First-principles data

Task: estimate the vdW-DF3-opt2 result for Ba₃Bi₂TeO₉ in P3̄c1, no. 165.
Answer: calculated band-gap energy 2.15 eV